La5Co21B3 [Cm] | DFT (r2SCAN) | max. atomic moment: 1.88 μ_B | Js: 0.76 T | magnitude of the spin polarization at the Fermi level: 53 %
CaSnTeO6 [#149] | r²SCAN+rVV10 | magnetization M: 0.0 μB/atom